{"compound": "NbP", "space_group": "I4_1md, #109", "system": "under biaxial strain of -1% in the (110) plane", "method": "DFT-PBEsol", "atomic volume [Å3/atom]": 15.3}
{"compound": "Hg2SSe", "space_group": "R-3m, #166", "method": "DFT-PBE", "atomic volume [Å3/atom]": 23.1}
{"compound": "GeSi3", "space_group": "P3m1", "system": "-2% biaxial strain in the (10-10) plane", "method": "Tersoff (force field)", "atomic volume [Å3/atom]": 20.1}
{"compound": "HfTiO4", "space_group": "Cm, #8", "system": "under biaxial strain of +1% in the (010) plane", "method": "DFT (r2SCAN)", "atomic volume [Å3/atom]": 13.4}
{"compound": "HfNb2TiO8", "space_group": "Pmm2, #25", "method": "DFT-PBEsol", "atomic volume [Å3/atom]": 10.3}
{"compound": "SnGe2SiO8", "space_group": "Immm", "system": "+3% uniaxial strain along [001]", "method": "SevenNet-0 (machine-learned potential)", "atomic volume [Å3/atom]": 10.3}
{"compound": "NaBiS2", "space_group": "I41/amd", "method": "MACE-MPA-0 (machine-learned potential)", "atomic volume [Å3/atom]": 24.0}
{"compound": "Si5Ge3Sn2", "space_group": "R3m, #160", "system": "under biaxial strain of +1.5% in the (0001) plane", "method": "GFN1-xTB (tight binding)", "atomic volume [Å3/atom]": 24.8}
{"compound": "PdNiSi2", "space_group": "Pmn2_1, #31", "system": "under biaxial strain of +2% in the (010) plane", "method": "PET-MAD-S 1.6 (machine-learned potential)", "atomic volume [Å3/atom]": 13.7}
{"compound": "Sn2Zn3O5", "space_group": "R3m, #160", "method": "DFT-PBE", "atomic volume [Å3/atom]": 14.9}
{"compound": "Fe3Ni5", "space_group": "Pmm2", "system": "-0.5% biaxial strain in the (001) plane", "method": "DFT-PBE", "atomic volume [Å3/atom]": 11.1}
{"compound": "SnGe", "space_group": "F-43m, #216", "method": "PET-MAD-S 1.6 (machine-learned potential)", "atomic volume [Å3/atom]": 29.1}
{"compound": "Mn2FeTe3", "space_group": "R32, #155", "system": "under biaxial strain of -0.75% in the (0001) plane", "method": "PET-OMat-S (machine-learned potential)", "atomic volume [Å3/atom]": 21.4}
{"compound": "SnWO5", "space_group": "I4mm", "system": "at 15 GPa", "method": "vdW-DF-cx", "remark": "doubtful: it relaxed to a cell whose proportions differ from the given one's by over 8%", "atomic volume [Å3/atom]": 14.2}
{"compound": "Fe7Pt8Co", "space_group": "Cmmm, #65", "method": "SevenNet-0 (machine-learned potential)", "atomic volume [Å3/atom]": 13.9}
{"compound": "Pb2MgF6", "space_group": "P-3m1, #164", "method": "DFT-PBE", "atomic volume [Å3/atom]": 15.6}